PET-OMat-S (machine-learned potential) predicts that Sc₄BiTe₂Se in I4/mmm, tetragonal has a bulk modulus K of 62 GPa.

DFT-PBEsol predicts that Sc₂TiRu₃Si₃ in Amm2, orthorhombic has a bulk modulus K of 184 GPa.

PET-MAD-S 1.6+D3(BJ) (machine-learned potential) predicts that Ga₂TeSe in P2/m, monoclinic has a bulk modulus K of 29 GPa.

DFT-r2SCAN predicts that Zr₃Rh₂PdAl₃ in P6̄2m, hexagonal has a bulk modulus K of 155 GPa.

PET-OMat-S (machine-learned potential) predicts that Rb₃K₂CuAs₂ in R3̄m, rhombohedral has a bulk modulus K of 16 GPa.

DFT-PBEsol gives Mn3Fe6Si2Ge in Immm a bulk modulus K of 257 GPa.

MACE-MPA-0 (machine-learned potential) gives Mg₂SnGeN₄ in Pc, monoclinic a bulk modulus K of 130 GPa.

MACE-MPA-0 (machine-learned potential) predicts that Pd₄Cu₅ in I4/mmm, tetragonal has a bulk modulus K of 145 GPa.